compound	symmetry	case	theory	remark	result
bare Ru(0001) surface	-	HfCl4 adsorbed on a full inhibitor layer of ethanol (bound by EtOH → C2H5O* + ½ H2; 5.7 per nm²), less one molecule per cell,, 1.57 nm² cell	transition-state theory on rev-vdW-DF2//r²SCAN+rVV10	not checked against measurements; the inhibitors move aside, over an unknown barrier; with estimated vibrations	Arrhenius parameter Ea of molecular desorption at 250 °C 2.07 eV; log10 k_des (k_des in s⁻¹) for desorption of the intact molecule at 150 °C -7.1; log10 k_des (k_des in s⁻¹) for desorption of the intact molecule at 250 °C -2.4; log10 k_des (k_des in s⁻¹) for desorption of the intact molecule at 350 °C 0.8
SiH2 adsorbed on Co/Si-terminated CoSi(100)	-	-	r²SCAN+rVV10//rev-vdW-DF2	the same calculation in rev-vdW-DF2 missed its lab check; the slab's lower magnetic state isn't used	formation energy ΔEf with respect to gaseous SiH₄ and H₂ -1.18 eV
oxygen-deficient Al-doped rutile TiO₂ (2 Ti-site Al and 1 O vacancy in 16 f.u.)	-	lowest arrangement found, (110) film at -2% biaxial strain, space group Fmm2, the ideal rutile cell's axes a ≤ b	r²SCAN+rVV10	this method missed its lab check; the rutile cell can't hold a distortion that may lower it; for one orientation of the dopants; the cell is polar, so this may be a frozen ferroelectric's response; r2SCAN+rVV10 missed a lab check of how strain shifts anatase's soft mode; undoped rutile TiO2 comes out much too soft	soft-mode frequency (E ∥ a) 110 1/cm; polar soft-mode frequency ωSM along b 110 1/cm; soft phonon frequency for polarization along c 85 1/cm; soft-mode dielectric strength normalised to the sum over all polar phonons (E ∥ a) 0.17; fraction of the b-axis ionic permittivity due to the soft mode 0.17; soft-mode fraction of the ionic dielectric tensor component ε_ion,cc 0.47
hydroxylated monoclinic HfO₂(1̄11) with 2.3 terminal OH, 2.3 bridging OH and 2.3 H₂O per nm²	-	etch step *Hf + *OH + HCl(g) + H2O(g) → *Hf-Cl + H2O(g) + H2O(g) (HCl turning OH into H2O, with H2O as the proton's relay), 1.31 nm² cell	r²SCAN+rVV10	-	Hf-Cl distance of the newly formed bond in the product 2.58 angstrom
La/W co-doped tetragonal HfO₂ (P42/nmc) with 6.25% La and 3.12% W on the cation sites	-	stress-free, one quasi-random Hf29La2WO64 cell	r²SCAN+rVV10	the tetragonal cell is distorted, and is tetragonal only on average	mean net Bader charge of La 2.16 e; mean net Bader charge of Hf 2.73 e; mean net Bader charge of W 3.09 e; mean net Bader charge of O -1.35 e
the gas-phase reaction Ir(hfac)(cod) → Ir(cod) + hfac	-	cod: 1,5-cyclooctadiene, hfac: hexafluoroacetylacetonato	a collision-limit estimate on ωB97M(2)//PBE0-D3(BJ)	not checked against measurements	maximum possible log10 k∞ at 200 °C, k∞ in s⁻¹ -38.1; maximum possible log10 k∞ at 300 °C, k∞ in s⁻¹ -27.5; maximum possible log10 k∞ at 400 °C, k∞ in s⁻¹ -20.1
the gas-phase reaction NbOBr3 → NbOBr2 + Br	-	-	CCSD(T)//PBE0-D3(BJ)	not checked against measurements	BDE at 298 K 366.3 kJ/mol
tungsten at the coincidence-lattice interface between Mo(110) and the Si-terminated (111) face of cubic 3C-SiC	-	most stable site, one solute atom per 0.84 nm², matched at 6:5 surface cells, rotated by 19.5°, SiC strained by 2.3% and 0.2%	r2SCAN	an idealized interface, with no sites tried inside the SiC	closest W-Mo separation at the solute atom 2.61 angstrom; Bader charge on the W solute atom -0.15 e; atomic magnetic moment of the W solute, Hirshfeld partitioning 0.00 Bohr magnetons; Voronoi cell volume of the W solute 16.0 Å³
the reaction Al(CH3)* + H* → Al* + CH4* on Mo(110)	-	-	RPBE//rev-vdW-DF2	only an estimate, as no saddle converged	activation energy Ea (reference: reactants adsorbed separately) 1.79 eV
K4P3	Cmcm	r2SCAN structure, axes a < b < c	LAK + Boltzmann transport with a constant mean free path	the same calculation in r2SCAN missed its lab check; without dispersion, so weakly bound layers or chains may lie too far apart; so anisotropic that a polycrystal's value can lie far from the mean; numerically unsure, as it hardly conducts in one direction	Hall carrier concentration nH at 295 K (from the magnitude of the mean RH) 0.163 ×10²² cm⁻³
zinc blende Si₀.₅Ge₀.₅	-	Ge vacancy (VGe), an ordered alloy, charge -1, spin 1/2, about Cs symmetry, nucleus: Si with 3 Ge at 2.42 to 2.47 Å, 3.33 Å from the atom with the most spin	DD-PBE0 on HSE06 geometries	a lower, rearranged state exists; the state is in doubt; the ground state is unsure	spin-up minus spin-down electron count in the atom's Voronoi cell 0.185 electrons
non-crystalline SiO₂ with 4.1 surface OH groups per square nanometer	-	reaction O-[C6H15Si]* + MoCl5 → O-MoCl4* + [C6H15Si]Cl at a full inhibitor layer of butyl(dimethylamino)dimethylsilane (bound by SiMe2(nBu)(NMe2) + H* → SiC6H15* + C2H7N; 2.1 per nm²), less one molecule per cell,, 1.45 nm² cell	r²SCAN+rVV10	not checked against measurements; one patch of a glass that a learned potential made; the slab has a lower form	ΔETS (vs. separated reactants) 1.39 eV; ΔE‡ (from the adsorbed state) 2.06 eV; ΔE_rxn (separated reactants → adsorbed products) 0.04 eV; ΔE_rxn (separated reactants → separated products) 0.17 eV